Computed values

[ωB97M-V without VV10//ωB97X-D3(BJ)] gaseous ZnH(OEt), name: ethoxohydridozinc (remark: not checked against measurements): rotationally averaged electronic polarisability in the static limit = 8.19 Å^3
[ωB97M(2)//PBE0-D3(BJ)] gas-phase reaction Sc(NMe2)3 → ScH(NMe2)2 + MeN=CH2 (remark: not checked against measurements; the saddle lies below the separated products): enthalpy of activation at 298 K (one step) = 112.2 kJ/mol
[r2SCAN+rVV10] amorphous Si3N4 with 4.3 NH2 and 4.3 NH per nm², reaction N-H* + MoO2Cl2 → N-MoO2Cl* + HCl at a full inhibitor layer of benzotriazole (bound by benzotriazole + NH2* → C6H4N3* + NH3; 3.4 per nm²), less one molecule per cell,, 1.16 nm² cell (remark: one patch of a glass that a learned potential made; the slab has a lower form): reacting Mo–N bond distance at the saddle point = 1.92 Å, reacting N–H bond distance at the saddle point = 1.80 Å, reacting Mo–Cl bond distance at the saddle point = 3.89 Å, reacting H–Cl bond distance at the saddle point = 1.32 Å
[r2SCAN+rVV10] wurtzite CdS, Ge replacing S: Bader charge of the Ge atom in charge state +4 = 0.90 e, Bader charge of the Ge atom in charge state +2 = 0.51 e, Bader charge of the Ge atom in charge state +1 = -0.17 e, Bader charge of the Ge atom in charge state 0 = -0.33 e, Bader charge of the Ge atom in charge state -1 = -0.45 e